First-principles data

Crystal; Case; Theory; Bond length from Cu to the ligand's phenolic O [Å]; Bond length from Cu to water [Å]
[Cu(C6H5O)(H2O)] dissolved in water; "linear, singlet, ligand bound by 1 phenolic O; ligand, in any protonation state: phenolate"; B3LYP-D4/C-PCM with no outer waters; 1.848; 1.922